First-principles data

formula	space group	theory	mean electron effective mass [m_e]
HgMg3Zn2S4Se2	Cm	r2SCAN+D4	0.21
lithium copper aluminum oxide LiCuAl10O16	P2/m	PBE+U	0.38